Simulation summary

* PdAuAl4 (space group No. 141): r²SCAN, for the best-conducting or the mean polarisation energy of the lowest plasmon for the best-conducting or the mean polarisation 2.56 eV
* NbGeSb (space group No. 129): r²SCAN, for the best-conducting or the mean polarisation energy of the lowest plasmon for the best-conducting or the mean polarisation 18.74 eV